First-principles data

formula	system	functional	remark	free energy rise between the two structures that determine the ωB97M-V barrier (25 °C) [kJ mol⁻¹]
NH3-facilitated water attack on cluster-modeled SiO2 (Si(OH)F2-OSi(OH)3) with Si-O bond rupture in an aqueous medium	plus 3 explicit H2O, etchant conc. 1 M, proceeding associatively	B3LYP-D4/C-PCM	this method missed its lab check	48.8